DFT results

Within G0W0 from r²SCAN (with r²SCAN's spin-orbit coupling added), SeTeZn₂ (I4̄2d) is found to have a computed least direct gap by G0W0 with spin-orbit coupling of 2.38 eV and a computed excess of the least direct gap over the band gap by G0W0 with spin-orbit coupling of 0.00 eV.

Within G0W0 from r²SCAN, O₁₈S₆ (R3̄) is found to have a computed least direct gap by G0W0 with spin-orbit coupling of 9.74 eV and a computed excess of the least direct gap over the band gap by G0W0 with spin-orbit coupling of 0.04 eV.